* NiSnSb (nickel tin antimonide) (R-3m): PBEsol (remark: without LO-TO splitting) ω_max(Γ) 166 1/cm